GW (G0W0@HSE06) run on BaCaNH (P63mc) finished: theoretical energy gap = 2.78 eV
r²SCAN run on chalcopyrite CdSiAs2 finished: theoretical energy gap = 1.08 eV [experiment: band gap = 1.55 eV (chalcopyrite)]
HSE06+D3(BJ) run on As2Te5 (C2/m), ε_biax = +2% in the (100) plane, all other strains zero finished: theoretical energy gap = 0.00 eV
HSE06 run on Fe3B (Pnma), +1.5% uniaxial strain along [001] finished: theoretical energy gap = 0.00 eV
PBEsol+SOC run on CsCl-type CoSi (Pm-3m), -0.5% uniaxial strain along [111] finished: theoretical energy gap = 0.00 eV
r²SCAN run on Mg2ZnCoF8 (P-1), applied [100]–[001] shear of +2.25% finished: theoretical energy gap = 1.94 eV
HSE06 run on In3BN2As2 (Pmm2) finished: theoretical energy gap = 0.00 eV
r2SCAN+D3(BJ) run on CSe2 (P42/mnm), at a pressure of 0.5 GPa, P41212 starting geometry finished: theoretical energy gap = 1.95 eV
r²SCAN run on MgCd4SSe4 (R3m) finished: theoretical energy gap = 1.31 eV
RS-DDH run on ordered Cd0.4Zn0.6Se (I-4m2), ε_biax = +3.6% in the (001) plane, all other strains zero finished: theoretical energy gap = 1.63 eV
SCAN run on NiAl3 (Pmmm), (001)-plane biaxial strain: +1.6% finished: theoretical energy gap = 0.00 eV [experiment: unstrained NiAl3 (Pnma): band gap = 0 eV (metallic, no gap)]
HSE06 run on Sc4CSeS2 (P-1), (001)-plane biaxial strain: +1.2% finished: theoretical energy gap = 0.00 eV
SOGGA run on LaZnGe2 (P21/m) finished: theoretical energy gap = 0.00 eV
rev-vdW-DF2 run on BrI (Cmcm), (001)-plane biaxial strain: -1% (remark: doubtful: it relaxed to a cell whose proportions differ from the given one's by over 8%) finished: theoretical energy gap = 0.94 eV
HISS run on ordered FeAl1.5Ga0.5 (Fd-3m) finished: theoretical energy gap = 0.00 eV
r2SCAN+rVV10 run on Hf2TiGeO8 (Cmmm) finished: theoretical energy gap = 2.10 eV